formula	system	theory	MLIP-based SCPH lowest static phonon frequency of the superlattice at 77 K [1/cm]	lowest static phonon frequency among unit-cell-doubling modes at 77 K from SCPH using a machine-learning interatomic potential [1/cm]	static frequency of the lowest Γ-point optical phonon at 77 K from SCPH with a machine-learned potential [1/cm]	anharmonicity score σ^A with quantum zero-point fluctuations at 77 K from SCPH using an MLIP	V(77 K) from SCPH with an ML potential [Å3/atom]	vibrational free energy at 77 K from SCPH with a machine-learned potential [meV per atom]
C14 Laves phase Cu3Mg2Si	temperature: 77	PET-MAD, anharmonic (SCPH), on a structure that the potential relaxed and DFT didn't	65	65	100	0.14	14.09	35.6